| crystal | symmetry | system | theory | remark | result |
|---|---|---|---|---|---|
| Ta2C | - | (10-10) slab, about 8 Å thick, with vanadium in place of the outermost tantalum | PBEsol | - | mean nearest-neighbour distance 2.098 Å; separation of the outermost nuclei along the surface normal 6.327 Å; nearest-neighbour distance from a substitution site to the rest of the slab 2.000 Å |
| cubic ZrN | - | (001) surface, film thickness 11.4 Å | r²SCAN | - | mean nearest-neighbour distance 2.254 Å; slab thickness d between the centres of the outermost atoms 9.319 Å; minimum distance between any two atoms 2.192 Å |
| MnP-type CrP | - | (001) surface, film thickness 8.8 Å | PBEsol | doubtful | mean nearest-neighbour distance 2.277 Å; slab thickness d between the centres of the outermost atoms 7.965 Å; minimum distance between any two atoms 2.251 Å |
| monoclinic PtSeTe | Cm | (010) surface, film thickness 3.9 Å | PBEsol | - | mean nearest-neighbour distance 2.452 Å; slab thickness d between the centres of the outermost atoms 3.470 Å; minimum distance between any two atoms 2.386 Å |
| tetragonal La4BiSb | I4mm | (100) surface, film thickness 4.7 Å | PBE | - | mean nearest-neighbour distance 3.247 Å; slab thickness d between the centres of the outermost atoms 3.100 Å; minimum distance between any two atoms 3.199 Å |
| tetragonal Ni2B | I4/mcm | (101) surface, film thickness 8.0 Å | PBEsol | - | mean nearest-neighbour distance 2.035 Å; slab thickness d between the centres of the outermost atoms 6.745 Å; minimum distance between any two atoms 1.991 Å |
| rhombohedral TiCrC2 | R-3m | (10-10) surface, film thickness 4.3 Å | PBE | doubtful | mean nearest-neighbour distance 1.933 Å; slab thickness d between the centres of the outermost atoms 3.789 Å; minimum distance between any two atoms 1.833 Å |
| Al4InGaSe6 | - | two-dimensional crystal | PBE | - | mean nearest-neighbour distance 2.473 Å; separation of the outermost nuclei along the surface normal 4.970 Å; unit cell dimension a 6.638 Å; mean separation ⟨d⟩ between indium and its 4 closest neighbors 2.685 Å; mean separation ⟨d⟩ between aluminum and its 4 closest neighbors 2.494 Å |
| Au2Al | - | (110) slab, about 9 Å thick, with hafnium in place of the outermost aluminum | LDA | - | mean nearest-neighbour distance 2.707 Å; separation of the outermost nuclei along the surface normal 7.176 Å; nearest-neighbour distance from a substitution site to the rest of the slab 2.748 Å |
| tetragonal Li2PtF6 | P42/mnm | (001) surface, film thickness 9.2 Å | PBEsol | - | mean nearest-neighbour distance 1.933 Å; slab thickness d between the centres of the outermost atoms 7.526 Å; minimum distance between any two atoms 1.875 Å |
| D022 VPd3 | - | (100) surface, film thickness 3.8 Å | PBEsol | - | mean nearest-neighbour distance 2.511 Å; slab thickness d between the centres of the outermost atoms 2.488 Å; minimum distance between any two atoms 2.478 Å |
| trigonal HfSTe | P3m1 | two-dimensional crystal, 1-layer slab | PBE+D3(BJ) | - | mean nearest-neighbour distance 2.655 Å; separation of the outermost nuclei along the surface normal 3.226 Å; unit cell dimension a 3.758 Å |